PBEsol run on Si3C [Imm2], P substituting for Si (P_Si) (site 3 of 3), 1 in every 24 substituted finished: density of states within about 0.4 eV of the Fermi level = 0.167 states/eV per atom
LDA run on Si2GeSn [P3m1] (remark: doubtful: it includes the strain energy of another functional's geometry) finished: formation energy = 0.15 eV/atom
SevenNet-l3i5 (machine-learned potential) run on ordered Ga0.4Al0.6 [Immm], neutral interstitial H (H_i), Al-rich limit, 35-atom supercell (remark: doubtful: it relaxed to a cell whose proportions differ from the given one's by over 8%) finished: formation energy = 0.15 eV
PBE+D3(BJ) run on HfZrSeTe3 [P3m1], As substituting for Te (As_Te) (site 2 of 6), 1 in every 18 substituted finished: substitution energy = 0.81 eV